Computed values

formula; symmetry; theory; hole eff. mass (directional harmonic avg.) [mₑ]
Zn5SSe2Te2; R3m; PBE+D3(BJ); 0.187